When gaseous GaH2(OH2)⁺ (singlet, cation of: aquadihydridogallium) is calculated with ωB97X-D3(BJ), the r(Ga-H) (center to ligand) is 1.527 Å, the distance between the gallium and oxygen atoms is 2.009 Å, the H–Ga–H interatomic angle is 155 deg and the H-Ga-O bond angle is 103 deg. When a vacancy of N next to interstitial H in wurtzite AlN (space group P63mc) (charge 0, atom: N with 4 Al at 1.89 to 1.92 Å, 3.0 Å from the defect) is calculated with PBEsol ΔSCF on r²SCAN geometries (remark: such values missed their lab check), the change in nitrogen 1s binding energy from its perfect-crystal value is 0.03 eV. We ran B2GP-PLYP-D3(BJ)//ωB97X-D3(BJ) on the splitting of a free TiF$_2$ molecule into neutral TiF and F fragments (remark: not checked against measurements) and found that its 0 K bond dissociation energy is 6.45 eV. We ran DD-PBE0 on HSE06 geometries on nickel in an interstitial position in baddeleyite-type hafnium oxide (charge +3, spin 1/2, about C1 symmetry, nucleus: Ni with 4 O at 1.83 Å and 2 Hf at 2.56 to 2.61 Å, part of the defect and with the most spin) (remark: transition-metal guests' couplings missed their lab check; the orbital term is left out, and may be large) and found that its dipolar hyperfine parameter T for ⁶¹Ni (A$_∥$ = A$_{iso}$ + 2T) is -67.2 MHz. We ran B2GP-PLYP-D3(BJ)//ωB97X-D3(BJ) on the gas-phase dissociation Si(OMe)2(OiPr) → Si(OMe)(OiPr) + OCH3 (remark: not checked against measurements) and found that its 0 K bond dissociation energy is 2.85 eV. When the etch step *ReF3 + *F → ReF4(g) (the Re is an adatom, and takes F from the terrace) on Re(0001) with 3.8×10¹⁴ F/cm² on its terrace (1.05 nm² cell) is calculated with RPBE//r²SCAN+rVV10 (remark: not checked against measurements; the open-shell product is less sure), the reaction energy with the separated products as the final state is 2.60 eV and the E$_{des}$ of the product from its lowest-energy adsorbed state found is 2.56 eV. When gaseous CF3I⁺ (doublet, cation of: trifluoroiodomethane) is calculated with ωB97X-D3(BJ), the charge on the C atom from Hirshfeld population analysis (HPA) is 0.29 e, the Hirshfeld charge per F atom is 0.01 e, the charge on the I atom from Hirshfeld population analysis (HPA) is 0.67 e, the unpaired spin population on carbon from Hirshfeld analysis is 0.00, the spin population (Hirshfeld) of each fluorine atom is 0.01 and the unpaired spin population on iodine from Hirshfeld analysis is 0.99. When the reaction MoCp2* + O* → Mo(Cp)* + cyclo[CH(O)CHCHCHCH]* on Mo(110) is calculated with rev-vdW-DF2 (remark: this method puts whole depositions too far uphill), the Δ$_r$E for separately adsorbed species is 1.54 eV.